Simulation summary

crystal & symmetry & theory & result \\
\hline
Mn4Sb3 & C2/m & r²SCAN & mean Mn Bader volume 14.1 Å^3; mean Sb Bader volume 29.7 Å^3 \\
orthorhombic CdDyCsSe$_3$ & Cmcm & r2SCAN+rVV10 & mean Cs Bader volume 37.9 Å^3; mean Dy Bader volume 16.6 Å^3; mean Cd Bader volume 19.8 Å^3; mean Se Bader volume 37.1 Å^3 \\
hexagonal Zr$_6$GeP$_2$ & P$\bar{6}$2m & r²SCAN & mean Zr Bader volume 17.1 Å^3; mean Ge Bader volume 22.8 Å^3; mean P Bader volume 24.0 Å^3 \\
C5H11NO2S & C2/c & r2SCAN+rVV10 & mean C Bader volume 7.8 Å^3; mean H Bader volume 5.3 Å^3; mean O Bader volume 17.0 Å^3; mean N Bader volume 12.5 Å^3; mean S Bader volume 28.3 Å^3 \\
monoclinic Co$_2$Ni$_3$Se$_8$ & C2/m & r²SCAN & mean Ni Bader volume 10.6 Å^3; mean Co Bader volume 10.1 Å^3; mean Se Bader volume 22.3 Å^3 \\
Rb3MgHg2F9 & P-3m1 & r²SCAN & mean Rb Bader volume 24.9 Å^3; mean Mg Bader volume 4.5 Å^3; mean Hg Bader volume 17.2 Å^3; mean F Bader volume 15.0 Å^3 \\
monoclinic Sc$_2$YNa$_3$Te$_6$ & C2/m & r2SCAN+rVV10 & mean Na Bader volume 10.0 Å^3; mean Y Bader volume 16.2 Å^3; mean Sc Bader volume 12.0 Å^3; mean Te Bader volume 47.0 Å^3 \\
AlTa3N4 & Pm-3m & r²SCAN & mean Al Bader volume 4.1 Å^3; mean Ta Bader volume 10.8 Å^3; mean N Bader volume 11.5 Å^3 \\